Simulation summary

Compound & Theory & Remark & Energy barrier for adatom hops across the upper terrace [eV] & Energy barrier for hops parallel to the step, at its lower edge [eV] & Barrier for adatom descent by rolling over the step edge, from the upper-edge site [eV] & Ehrlich–Schwoebel barrier for hopping (step-descent saddle energy minus terrace saddle energy) [eV] & Activation energy for step descent via the exchange mechanism, starting at the upper edge [eV] & Ehrlich–Schwöbel barrier via atomic exchange (saddle-point energy at the step minus that on the terrace) [eV] \\
\hline
single Ni adatom at a triangular-microfacet step edge (B step) on the (111) face of Ir & DFT-PBEsol & the same calculation in r2SCAN+rVV10 missed its lab check on barriers & 0.240 & 0.637 & 0.434 & 0.172 & 0.975 & 0.713 \\